Computed values

Q: What does PBEsol give for a single Cu adatom at an A-type step on Cu(111) with W in every other edge site (remark: the added element's arrangement is assumed)?
A: The closest Cu contact distance at the base of the step is 2.38 angstrom, the Bader charge at the step's foot is -0.06 e and the absolute Hirshfeld spin moment at the foot of the step is 0.00 Bohr magnetons.